According to r²SCAN molecular dynamics, the recoil ejection of Mo from the surface of MoS2 (monolayer) (momentum imparted along the outward normal to Mo lying 1.56 Å below the uppermost atom and held to the surface by 6 Mo-S bonds, 1.40 nm² surface cell at 0 K) (remark: it probably has to squeeze past another atom) has a recoil ejection threshold of 20.4 eV and a ratio of the recoil energy threshold to the removal energy with atoms held fixed of 1.49.